Computed values

| crystal | space group | functional | remark | result |
|---|---|---|---|---|
| triclinic SnAgF6 | P-1 | r2SCAN | - | phonon cutoff frequency 645 cm-1; highest LO phonon frequency at Γ 645 cm-1; mean vibrational frequency 262 cm-1; Debye temperature θD from the average phonon frequency 502 K; maximum phonon gap 23 cm-1; vibrational energy at 0 K 48.7 meV/atom |
| rhombohedral InFeZn3O6 | R3m | r2SCAN+U and HSE06 | signs depend on the cell's orientation | piezoelectric coefficient e15 -0.09 C/m2; piezoelectric coefficient e22 0.11 C/m2; piezoelectric coefficient e31 -0.08 C/m2; piezoelectric coefficient e33 0.40 C/m2 |